Simulation summary

LaIr<sub>6</sub>Sn<sub>4</sub> [P-6m2], point defect Ar<sub>i</sub><sup>0</sup>, 33-atom cell, from the pure elements by HSE06 (remark: doubtful: it includes the strain energy of another functional's geometry) -> formation energy 7.73 eV
ZnAl2SnO6 [R3], neutral O vacancy (site 1 of 2), 40-atom cell, from the pure elements by r2SCAN -> formation energy 5.80 eV
CrPtPd6 [P4/mmm], neutral Pt-on-Pd antisite (site 1 of 2), 32-atom cell, from the pure elements by PBEsol -> formation energy -0.17 eV
Mo<sub>2</sub>SSe<sub>2</sub>Te [R3m], point defect S<sub>Te</sub><sup>0</sup>, 24-atom cell, from the pure elements by rVV10 -> formation energy -1.45 eV
TaRu<sub>2</sub>Rh [P4/mmm], point defect Rh<sub>Ta</sub><sup>0</sup>, 32-atom cell, from the pure elements by HSE06 (remark: doubtful: it includes the strain energy of another functional's geometry) -> formation energy 2.44 eV
Zr<sub>2</sub>Nb<sub>2</sub>C<sub>3</sub> [R3m], point defect C<sub>i</sub><sup>0</sup>, 28-atom cell, from the pure elements by vdW-DF3-opt1 (remark: doubtful: it includes the strain energy of another functional's geometry) -> formation energy -2.33 eV
TaMn<sub>2</sub>Si [Fm-3m], point defect V<sub>Si</sub><sup>0</sup>, 32-atom cell, from the pure elements by HSE06 (remark: doubtful: it includes the strain energy of another functional's geometry) -> formation energy 1.88 eV
KGeF<sub>2</sub>Cl [P2<sub>1</sub>/m], point defect V<sub>F</sub><sup>0</sup>, 40-atom cell, from the pure elements by PBEsol -> formation energy 4.75 eV
Y3Zr2N4 [P-3m1], neutral Zr-on-Y antisite (6-fold site), 36-atom cell, from the pure elements by HSE06 (remark: doubtful: it includes the strain energy of another functional's geometry) -> formation energy 0.31 eV
LiCrBr<sub>4</sub>, point defect Cr<sub>Li</sub><sup>0</sup> in a sheet, 36-atom cell, from the pure elements by r2SCAN -> formation energy 1.53 eV
Sr<sub>2</sub>Ca<sub>6</sub>IrPd [Fm-3m], point defect N<sub>i</sub><sup>0</sup>, 40-atom cell, from the pure elements by HSE06 (remark: doubtful: it includes the strain energy of another functional's geometry) -> formation energy -1.33 eV
Ca<sub>3</sub>LaAl<sub>8</sub> [R3m], point defect V<sub>Ca</sub><sup>0</sup> (next to 12 Al, 1 Ca and 3 La), 48-atom cell, from the pure elements by PBEsol -> formation energy 2.00 eV